formula & space group & theory & remark & energy relative to the P3m1 structure [meV/atom] \\
\hline
3C-SiC & F-43m & WC & doubtful: it includes the strain energy of another functional's geometry & -1.03 \\